{"formula": "SrSi2", "sg": "P4332", "case": "(110) surface, ending in half a plane of Sr over SrSi2", "xc": "r2SCAN meta-GGA", "outer atoms move out from slab middle (Sr) [Å]": -0.32}
{"formula": "Hf3P2", "sg": "#62", "case": "(001)-oriented surface, terminated by a half-occupied layer of P, with Hf beneath", "xc": "r2SCAN meta-GGA", "outer atoms move out from slab middle (P) [Å]": -0.23}